According to HSEsol, SnGe3S3Te (Pm) has a calculated band gap of 0.68 eV.
According to EV93, zinc-blende AlSb (under +0.75% shear between [110] and [001]) has a calculated band gap of 1.52 eV. Experimentally, unstrained AlSb (sphalerite, F-43m) has a band gap of 1.6 eV (298 K).
According to hybrid DFT (HSE06), Y2BiSbTe6 (Pm) has a calculated band gap of 0.96 eV.
According to hybrid DFT (HSE06), AlCuTi (Immm) (in the TiAuAl lattice) has a calculated band gap of 0.00 eV.
According to hybrid DFT (HSE06), Ag5ScSr (I-4m2) has a calculated band gap of 0.00 eV.
At the DFT-PBEsol level, AuInSTe (Cc) shows a calculated band gap of 1.44 eV.
At the hybrid DFT (HSE06) level, Al2TeSe4 (I4/m) shows a calculated band gap of 2.13 eV.
According to SCAN, ordered Ir2PdIn2.5Ga0.5 (I4/mmm) has a calculated band gap of 0.00 eV.